Simulation summary

With r²SCAN, we obtain for Ta2W3Si10 (C2/m) a D_calc of 9.59 g/cm3, an energy above the lowest-energy combination of other phases of 57 meV/atom, an atomization energy per atom of 6.08 eV/atom and a total DOS at the Fermi energy of 0.24 per eV per atom.
With r²SCAN, we obtain for HfTiB4 (Immm) a ρ(300 K) of 6.0 uOhm cm.
Calculations on hexagonal BeMgSi (P63/mmc) with r²SCAN yield a magnetic moment of 0.00 μB per atom.
Calculations on chalcopyrite CuInTe2 (temperature: 300, bands: hse06, carriers: holes, doping: 19) with r2SCAN's bands fitted to HSE06's (with spin-orbit coupling) yield a bandgap of the input band structure (HSE06 with SOC) of 0.81 eV.
Calculations on triclinic La2LuN7Th4 (P1) with r²SCAN yield an atomic volume of 17.0 Å³/atom.
With phonons alone in r2SCAN, at 300 K, we obtain for rhombohedral HLi4 (R-3m) (spin-orbit: if heavy) a phonon contribution to the electrical resistivity at 300 K at the r2SCAN level, with any spin-orbit coupling (SOC) correction included of 13.17 uOhm cm and a r2SCAN electron mean free path at 300 K, including any spin-orbit correction of 10.8 nm.
Calculations on tetragonal C4OScZr4 (I4/m) with r²SCAN yield an atomic volume of 12.8 Å³/atom.
With AMSET without the carriers' screening of phonons (r2SCAN's bands fitted to HSE06's, with spin-orbit coupling), we obtain for tetragonal Cu2LiTaTe4 (P-42m) (temperature: 600, bands: hse06, carriers: holes, doping: 19) a hole mobility at 600 K (AMSET) of 64 cm²/(V s), an AMSET-calculated p-type mobility at 600 K along the axis with the second-highest mobility of 93 cm²/(V s), a POP share of the total hole scattering rate at 600 K (pure crystal) of 83 %, a hole POP scattering rate at 600 K (undoped crystal) of 41.4 per ps, a hole mobility at p = 10¹⁹ cm⁻³ and 600 K (AMSET) of 38 cm²/(V s) and a p-type conductivity at p = 10¹⁹ cm⁻³ and 600 K (AMSET) of 61 S/cm.